DFT results

Q: What does LDA (CP2K, on a learned potential's structure) give for the Ir Σ11(332) GB with Cl substituted at both its most open and its most compressed site?
A: The specific resistance AR is 0.7596 fΩ m².

Task: estimate the LDA (CP2K, on a learned potential's structure) result for a Σ5(310) Cu GB with S_i at site 1.
Answer: specific resistance AR 0.8562 fΩ m²